DFT results

crystal & symmetry & system & method & remark & result \\
\hline
Sr₆YRh(BO₃)₆ (31-42) surface & R-3, No. 148 & Sr (out of Sr₂BO) termination above O, half a layer of O, half a layer of O, SrBO (out of Sr₂BO) and SrB₂O₃, from the bulk band edges & r2SCAN & - & electron affinity 2.0 eV \\
MgO & - & F(O)–N(O) & r2SCAN & F_O–N_O(+4) may not be converged & binding energy (positive if they attract) (F_O(+1) + N_O(+3) → F_O–N_O(+4)) -0.82 eV \\